Formula; Method; Remark; 0 K thermochemical threshold energy [eV]
gas-phase dissociative electron attachment e⁻ + GaMeI2 → GaI2 + CH3⁻; ωB97M-V//ωB97X-D3(BJ); not checked against measurements; 2.92